{"formula": "hydroxylated monoclinic ZrO2(-111), with 2.3 terminal OH, 2.3 bridging OH and 2.3 H2O per nm²", "case": "reaction O-H* + GaMe3 → O-GaMe2* + CH4 (first ligand exchange), 1.33 nm² supercell", "xc": "transition-state theory on rev-vdW-DF2//r2SCAN+rVV10", "remark": "r2SCAN+rVV10 missed its lab check on barriers; other bonds change too", "log10 of the rate constant in s⁻¹ from the adsorbed state at 100 °C": 5.3, "log10 of the rate constant in s⁻¹ from the adsorbed state at 200 °C": 6.9, "log10 of the rate constant in s⁻¹ from the adsorbed state at 300 °C": 8.0, "log10 of the rate constant in s⁻¹ from the adsorbed state at 400 °C": 8.7}
{"formula": "otherwise H-covered Si(110)", "case": "reaction SiHCl3(g) → SiCl3* + H* (dissociative adsorption) at two bonded surface atoms (bare Si and bare Si), 1.25 nm² cell", "xc": "transition-state theory on r2SCAN+rVV10", "remark": "this method missed its lab check on barriers", "log10 of the rate constant in s⁻¹ from the adsorbed state at 800 °C": 9.2, "log10 of the rate constant in s⁻¹ from the adsorbed state at 1000 °C": 9.6}
{"formula": "hydroxylated monoclinic HfO2(001), with 7.6 bridging OH per nm²", "case": "reaction O-H* + O-Hf(NEtMe)3* → (O)2Hf(NEtMe)2* + HNEtMe (later ligand exchange; following O-H* + Hf(NEtMe)4 → O-Hf(NEtMe)3* + HNEtMe; the grafted Hf is bonded to two O and one OH of the surface), 1.06 nm² cell", "xc": "transition-state theory on HSE06-D3(BJ)//r2SCAN+rVV10", "remark": "r2SCAN+rVV10 missed its lab check on barriers", "log10 of the rate constant in s⁻¹ at 100 °C": 8.0, "log10 of the rate constant in s⁻¹ at 200 °C": 9.0, "log10 of the rate constant in s⁻¹ at 300 °C": 9.7, "log10 of the rate constant in s⁻¹ at 400 °C": 10.2}
{"formula": "Al0.25Ga0.75N(0001) with H background coverage around the reaction site", "case": "reaction Mg(C5H5)2(g) + NH2* → NH(MgC5H5)* + C5H6(g) (exchange with a surface group; the two bonds swap partners) at a surface Ga atom, 75% H coverage of the top-layer atoms, H bonded to a neighbouring Ga, lateral cell area 1.04 nm²", "xc": "transition-state theory on r2SCAN+rVV10", "remark": "not checked against measurements; a higher saddle may lie on the way; one random arrangement of the alloy; the saddle covers only a later part of the step; the surface rearranged as it relaxed", "log10 k_IS→TS (k in s⁻¹, IS = start of the path) at 700 °C": 3.7, "log10 k_IS→TS (k in s⁻¹, IS = start of the path) at 900 °C": 5.4, "log10 k_IS→TS (k in s⁻¹, IS = start of the path) at 1100 °C": 6.6}
{"formula": "OH-terminated α-Al2O3(0001) with a bridging-OH coverage of 15.3 per nm²", "case": "reaction O-H* + O-SiHCl2* → (O)2SiHCl* + HCl (later ligand exchange; following O-H* + SiHCl3 → O-SiHCl2* + HCl; the grafted Si is bonded to one O of the surface), 1.37 nm² supercell", "xc": "transition-state theory on HSE06-D3(BJ)//r2SCAN+rVV10", "remark": "r2SCAN+rVV10 missed its lab check on barriers; the products lie above the transition state", "log10 of the rate constant in s⁻¹ at 100 °C": 7.1, "log10 of the rate constant in s⁻¹ at 200 °C": 8.2, "log10 of the rate constant in s⁻¹ at 300 °C": 8.9, "log10 of the rate constant in s⁻¹ at 400 °C": 9.4}
{"formula": "otherwise H-covered Si(001)-2×1 with rebonded SB steps", "case": "reaction Si2H6(g) → SiH3* + SiH3* (dissociative adsorption; SiH3 goes to the Si atom and SiH3 to the Ge atom) at two neighbouring rebonded atoms at a step's foot (bare Si and bare Ge), 4.73 nm² cell", "xc": "transition-state theory on rev-vdW-DF2//r2SCAN+rVV10", "remark": "r2SCAN+rVV10 missed its lab check on barriers", "log10 of the rate constant in s⁻¹ from the adsorbed state at 800 °C": 10.5, "log10 of the rate constant in s⁻¹ from the adsorbed state at 1000 °C": 10.7}
{"formula": "β-phase Ga2O3(010) surface after hydroxylation, with areal densities of 5.8 nm⁻² for terminal OH and 5.8 nm⁻² for bridging OH", "case": "reaction O-H* + InCp → O-In* + CpH (first ligand exchange), 1.37 nm² supercell", "xc": "transition-state theory on HSE06-D3(BJ)//r2SCAN+rVV10", "remark": "r2SCAN+rVV10 missed its lab check on barriers", "log10 of the rate constant in s⁻¹ from the adsorbed state at 300 °C": 8.3, "log10 of the rate constant in s⁻¹ from the adsorbed state at 400 °C": 9.0}
{"formula": "otherwise H-covered 4H-SiC(0001) with bilayer steps", "case": "reaction SiH2Cl* + H* → SiH2* + HCl(g) (elimination from an adsorbed fragment; the group's Cl leaves with the other site's H) at an atom of a step's edge and the lower terrace's nearest (C-SiH2Cl and Si-H), 2.62 nm² cell", "xc": "transition-state theory on ωB97M-V//r2SCAN+rVV10 with a CCSD(T) cluster correction", "remark": "not checked against measurements; the reference surface relaxed to a lower form", "log10 of the rate constant in s⁻¹ at 1100 °C": 3.8, "log10 of the rate constant in s⁻¹ at 1350 °C": 5.4, "log10 of the rate constant in s⁻¹ at 1600 °C": 6.5}
{"formula": "AlN(0001) with a mixed 3:1 NH2:NH3 termination covering all outermost Al atoms", "case": "etch step *Al + *NH2 + HF(g) + H2O(g) → *Al-F + H2O(g) + NH3(g) (HF turning NH2 into NH3, with H2O as the proton's relay), cell area 1.00 nm²", "xc": "transition-state theory on HSE06-D3(BJ)//r2SCAN+rVV10", "remark": "not checked against measurements; the polar slab has an unscreened field", "log10 of the rate constant of crossing the barrier in s⁻¹ (from an intermediate, 25 °C)": -15.2, "log10 of the rate constant of crossing the barrier in s⁻¹ (from an intermediate, 250 °C)": -3.3, "log10 of the rate constant of crossing the barrier in s⁻¹ (from an intermediate, 600 °C)": 3.0}
{"formula": "amorphous SiO2 with 1.4 free OH per nm²", "case": "etch step (*O)3Si(OH) + HF(g) + HF(g) → (*O)3SiF + HF(g) + H2O(g) (HF replacing OH, with a second HF as the proton's relay), at the Si that starts bonded to O at 1.62, O at 1.63, O at 1.65 and O at 1.66 Å, whose 1.62 Å bond breaks, 1.45 nm² cell", "xc": "transition-state theory on rev-vdW-DF2//r2SCAN+rVV10", "remark": "r2SCAN+rVV10 missed its lab check on barriers; a higher saddle may lie on the way; one patch of a glass that a learned potential made; one site of one small amorphous model; the surface is metastable, as it has a lower form", "log10 of the rate constant in s⁻¹ for reaction from the adsorbed state at 25 °C": -4.8, "log10 of the rate constant in s⁻¹ for reaction from the adsorbed state at 250 °C": 3.2, "log10 of the rate constant in s⁻¹ for reaction from the adsorbed state at 600 °C": 7.6}
{"formula": "clean GaAs(001)-c(4×4)β", "case": "reaction Ga(C2H5)3(g) → Ga(C2H5)2* + C2H5* (dissociative adsorption) at the two atoms of one dimer (bare As and bare As), the dimer is the middle one of its block, 1.28 nm² cell", "xc": "transition-state theory on HSE06-D3(BJ)//r2SCAN+rVV10", "remark": "r2SCAN+rVV10 missed its lab check on barriers", "log10 of the rate constant in s⁻¹ from the adsorbed state at 400 °C": 1.7, "log10 of the rate constant in s⁻¹ from the adsorbed state at 550 °C": 3.6, "log10 of the rate constant in s⁻¹ from the adsorbed state at 700 °C": 4.9}
{"formula": "clean silicon (001) 2×1 surface with one tin atom in the nearest like top-layer site not bonded to the site", "case": "reaction AsH3(g) → AsH2* + H* (dissociative adsorption) at the two atoms of one dimer (bare Si and bare Si), 2.36 nm² supercell", "xc": "transition-state theory on RPBE//r2SCAN+rVV10", "remark": "r2SCAN+rVV10 missed its lab check on barriers; the adsorbed state is at another site", "log10 of the rate constant in s⁻¹ from the adsorbed state at 400 °C": 8.6, "log10 of the rate constant in s⁻¹ from the adsorbed state at 600 °C": 9.5, "log10 of the rate constant in s⁻¹ from the adsorbed state at 800 °C": 10.1, "log10 of the rate constant in s⁻¹ from the adsorbed state at 1000 °C": 10.5}